We ran LAK with a full core hole on r2SCAN geometries on an O atom (neighbours Ga at 1.80 Å (which has 4 O), Zn at 1.92 Å (4 O), Zn at 1.94 Å (2 O); 2.68 Å from the defect) at an O vacancy (charge 0; the missing O was bonded to 1 Ga and 2 Zn; nearest metals Zn at 1.4 Å, Zn at 1.6 Å, Ga at 1.6 Å, Zn at 3.5 Å and Ga at 3.6 Å) in low-density amorphous structure of InGaZnO4 at 5.24 grams per cubic centimetre (broadened by 1 eV, energy scale aligned to the experimental peak of ZnO) (remark: not checked against measurements; a learned potential made the glass) and found that its peak cross-section of the O K-edge absorption (1st of 2 peaks) is 0.97 Mb and its peak cross-section of the O K-edge absorption (2nd of 2 peaks) is 0.90 Mb.